Simulation summary

Formula  Space group  Method  Remark  Electron band mass [m₀]
Ti2N2O  I4/mmm  TM  doubtful  0.29
vacancy-ordered double perovskite Cs2ZrBr6  Fm-3m  r2SCAN meta-GGA  doubtful  1.79